Calculated properties

Q: What does transition-state theory on optB88-vdW//r2SCAN+rVV10 (no better than guessing on published processes) give for the initial uptake of W(CO)6 with no inhibitor on uncovered TiN(100) compared with amorphous Al2O3 having an OH density of 7.2 nm⁻² (precursor supplied at 10 Pa) (remark: r2SCAN+rVV10 missed its lab check on sticking probabilities; first steps on ideal surfaces, not a film's selectivity; one patch of a glass that a learned potential made; the limits are for a further step that takes 1 s or no time; the slab has a lower form; this approach missed its lab check on selectivity)?
A: The lower bound on log10 of the TiN(100):Al2O3 uptake-rate ratio at 150 °C is 7.7, the lower bound on log10 of the TiN(100):Al2O3 uptake-rate ratio at 250 °C is 3.5, the lower bound on log10 of the TiN(100):Al2O3 uptake-rate ratio at 350 °C is 0.6, the upper limit of log10 of the uptake rate on TiN(100) over that on Al2O3 at 150 °C is 10.2, the upper limit of log10 of the uptake rate on TiN(100) over that on Al2O3 at 250 °C is 9.1 and the upper limit of log10 of the uptake rate on TiN(100) over that on Al2O3 at 350 °C is 8.3.